With RPBE on rescaled r²SCAN geometries, we obtain for cleavage along a (111) plane doped with Be at Cu sites in Cu (copper) [No. 225] (Be coverage 4.52 atoms nm⁻² or 1 per 4 primitive 1×1 cells, no net cell charge, cleavage through a 2.06 Å interlayer gap) (remark: the same calculation in r2SCAN missed its lab check) a change in relaxed cleavage energy per beryllium atom (energy of segregation from the crystal to the cleaved surface, negative means embrittlement) of 0.19 eV and a relative change in relaxed W_sep vs. the pure crystal of 5.8 %.

Calculations on cleavage along a (111) plane doped with Be at Rh sites in Rh (elemental rhodium) [No. 225] (Be coverage 4.0 atoms nm⁻² or 1 per 4 primitive 1×1 cells, no net cell charge, cleavage through a 2.19 Å interlayer gap) with DFT-r2SCAN (remark: this method missed its lab check) yield a change in relaxed cleavage energy per beryllium atom (energy of segregation from the crystal to the cleaved surface, negative means embrittlement) of -0.08 eV and a relative change in relaxed W_sep vs. the pure crystal of -1.1 %.